DFT results

Compound  Symmetry  Functional  Result
Ga2Y5Ge  I4/mcm, #140  r²SCAN  unscreened Drude plasma energy 1.74 eV; lowest principal unscreened plasma frequency 1.50 eV; position of the lowest plasmon resonance 13.74 eV; localized surface plasmon resonance quality factor −ε1/ε2 at 633 nm 0.33; percentage of solar radiation absorbed by an opaque slab 48 %; T_vis of a 10 nm film 42 %
AsS2  P21  r2SCAN+rVV10  bulk elastic modulus 18 GPa